Simulation summary

Within TASK, a Co_Al center in zincblende aluminum nitride (1-in-27 replacement) is found to have a theoretical energy gap between occupied and unoccupied states of 0.000 eV. Within r2SCAN meta-GGA, orthorhombic In4NP3 [Pmm2, orthorhombic] is found to have a theoretical energy gap between occupied and unoccupied states of 0.000 eV. Within TM, a vanadium atom occupying a scandium lattice site in rhombohedral YScO2 [R-3m, rhombohedral] (1-in-7 replacement) is found to have a theoretical energy gap between occupied and unoccupied states of 0.000 eV. Within DFT (PBEsol), a neutral v_Sn center in tetragonal K2CoSnO4 [I-4, tetragonal] (supercell of 32 atoms) is found to have a theoretical energy gap between occupied and unoccupied states of 0.000 eV. Within HSE06 hybrid DFT, P substituting for C (4-fold site) in Al6C3N2 [R-3m] (1 in 12) is found to have a theoretical energy gap between occupied and unoccupied states of 0.000 eV. Within HSE06 hybrid DFT, P substituting for Se in MgPb2S2Se [I4/mmm] (1 in 5) is found to have a theoretical energy gap between occupied and unoccupied states of 0.000 eV. A Fe_Mo center in hexagonal MgMoN2 [P6_3/mmc, hexagonal] (1-in-8 replacement) was studied in vdW-DF-cx+U (remark: doubtful: the moment doesn't fit the electron count, so bands are partly filled on this k-mesh), where its theoretical energy gap between occupied and unoccupied states equals 0.000 eV. A Pd_Cu center in cubic copper nitride (1-in-24 replacement) was studied in r2SCAN meta-GGA, where its theoretical energy gap between occupied and unoccupied states equals 0.000 eV. Within r2SCAN meta-GGA, a Mg_Cu center in stannite Cu2HgSnS4 (1-in-8 replacement) is found to have a theoretical energy gap between occupied and unoccupied states of 0.000 eV. An I_S center (next to 4 Cd) in trigonal ordered Cd0.5Hg0.5S0.5Se0.5 [P3m1, trigonal] (1-in-9 replacement) was studied in DFT (PBEsol), where its theoretical energy gap between occupied and unoccupied states equals 0.000 eV. Within DFT (PBEsol), a neutral In_Sb center in triclinic ordered In0.75Ga0.25As0.75Sb0.25 [P1, triclinic] (supercell of 32 atoms) is found to have a theoretical energy gap between occupied and unoccupied states of 0.000 eV. Within HSE06 hybrid DFT, a Lu_Ba center (site 1 of 2) in orthorhombic BaTiO3 (barium titanate) [C222_1, orthorhombic] (1-in-6 replacement) is found to have a theoretical energy gap between occupied and unoccupied states of 0.000 eV.